compound & case & functional & remark & result \\
\hline
epitaxial Ir film lattice-matched in plane to bare W-terminated WC(0001) & - & RPBE & the same calculation in r2SCAN+rVV10 missed its lab check on wetting & per-atom energy of deposited monolayer 1 relative to the unstrained bulk metal (negative if the film wets the substrate) -0.91 eV; ΔEf (ML 2) per atom vs. unstrained bulk metal 0.54 eV; ΔEf (ML 3) per atom vs. unstrained bulk metal 0.13 eV; formation energy of the first monolayer per unit area, from the bulk metal and the bare substrate -1.99 J/m2; energy released per atom on forming the first monolayer from free gas-phase atoms (positive if exothermic) 7.44 eV \\
AlN(0001) with 75% NH2 and 25% NH3 on the top-layer Al sites & F atom (bonded to Al of the surface; accepting 2 H bonds from N) of reacted HF (split into F (on Al) and H (on N)), coverage 1.00 × 10¹⁴ cm⁻² & PBEsol ΔSCF on r²SCAN+rVV10 geometries & not checked against measurements; the slab has an unscreened polarization field; other products may be lower & F 1s binding energy minus that of F bonded to H in gaseous HF -5.40 eV \\
H2O2-induced oxidation in water of the Si–Ge linkage in a Si(GeH3)2F–GeH3 cluster representing SiGe & reactants plus 3 explicit H2O, etchant conc. 1 M, multistep oxidative route & PBE0-D3(BJ)/SMD//B3LYP-D4 & this method missed its lab check; the change with temperature is unreliable; ωB97M-V's barriers for Ge and SiGe are far above those from measured etch rates & log10(k_Eyring/s⁻¹) per bond at 80 °C with 1 mol/L etchant -1.1 \\
bare Co(0001) vs. methylated amorphous SiO2 standing in for SiOCH, σ(Si-CH3) = 2.8 nm⁻², σ(OH) = 1.4 nm⁻² & initial uptake of bis(ethylcyclopentadienyl)ruthenium with no inhibitor, precursor pressure of 10 Pa & transition-state theory on rev-vdW-DF2//r²SCAN+rVV10 (no better than guessing on published processes) & this method missed its lab check on sticking probabilities; first steps on ideal surfaces, not a film's selectivity; one patch of a glass that a learned potential made; the limits are for a further step that takes 1 s or no time; the slab may have a lower form; this approach missed its lab check on selectivity; uptake on Co(0001) may be too high; uptake on SiOCH may be too high & lower limit of log10 r_uptake(Co(0001)) − log10 r_uptake(SiOCH) at 150 °C 18.7; upper estimate of log10 of the uptake rate on Co(0001) relative to SiOCH at 150 °C 21.6 \\
SrTiO3–BaZrO3 perovskite superlattice with (110) orientation & 3 and 1 cation planes in turn, stress-free, space group Pmc21, pseudocubic axes a ≤ b, single domain at 0 K and fixed strain & r²SCAN+rVV10 with PBEsol's Born charges and ε∞ & this method missed its lab check; the cell is polar, so this may be a frozen ferroelectric's response; omits the quantum motion that keeps real SrTiO3 non-polar & cross-plane relative permittivity εr between applied fields of ±1 MV/cm 91.6; field-induced out-of-plane polarization at 1 MV/cm 8.02 μC/cm2; Wst (1 MV/cm, E ⊥ layers) 3.95 J/cm³ \\
2H-WS2 (P63/mmc) with As on 1.56% of the S sites (5.7×10²⁰ cm⁻³) & bulk layered crystal, periodic array of neutral dopants, at the undoped r2SCAN+rVV10 lattice, no spin-orbit coupling & TASK on r²SCAN+rVV10 geometries & the same calculation in HSE06 missed its lab check & rigid-band optical effective mass of the undoped host along the c axis at the same hole density 0.914 m_e; m*_opt ⊥ c (rigid-band model of the undoped host at the same hole density) 0.675 m_e \\
intermediate in the aqueous cleavage of the Si-O bond of Si(CH3)2(OSi(CH3)3)-OSi(CH3)3 by OH⁻ & 3 further explicit waters, etchant at 1 mol/L, associative path; at this point: adduct & B3LYP-D4/C-PCM & - & Si–O(leaving group) distance 1.818 Å \\
polar orthorhombic (Pca21) Hf0.5Zr0.5O2 with Ce on 6.25% of the cation sites & clamped to the polar phase's (111) plane at -3% biaxial strain, in its own lowest orientation, one quasi-random Hf15Zr15Ce2O64 cell & HSE06 on r²SCAN+rVV10 geometries & not checked against measurements & energy relative to the polar orthorhombic Pca2_1 film -0.7 meV per formula unit \\